{"compound": "t-phase Hf0.25Zr0.75O2 (P42/nmc) with 12.5% Al (cation-site basis) and 3.12% compensating O vacancies (O-site basis)", "system": "stress-free, one quasi-random Zr21Hf7Al4O62 cell", "method": "r²SCAN+rVV10", "remark": "not checked against measurements; the tetragonal cell is distorted, and is tetragonal only on average", "calculated bandgap energy (counting any defect levels) [eV]": 4.29}